DFT results

* am-InGaZnO4, O atom (bonded to 1 In and 2 Ga; 2.76 Å from the defect) at interstitial H (charge -1; as H on metal; nearest metals Zn at 1.7 Å, In at 1.8 Å, Ga at 2.9 Å, Zn at 3.0 Å and In at 3.2 Å): LAK on r²SCAN geometries (remark: such values missed their lab check; a learned potential made the glass; usually not the lowest form at this charge; includes a lasting rearrangement of the glass) ¹⁷O C_Q 3.66 MHz
* amorphous In-Ga-Zn oxide (In:Ga:Zn = 3:1:2), O atom (bonded to 2 In and 1 Ga; 2.76 Å from the defect) at interstitial H (charge -1; as a hydroxyl; nearest metals Ga at 2.5 Å, In at 2.8 Å, Zn at 2.8 Å, Zn at 3.2 Å and Ga at 3.3 Å): HSE06 on r²SCAN geometries (remark: such values missed their lab check; a learned potential made the glass; it may ionize in a larger cell; metals trap two of the electrons, and in HSE06 such forms are almost never as stable as charge +1) ¹⁷O C_Q -5.50 MHz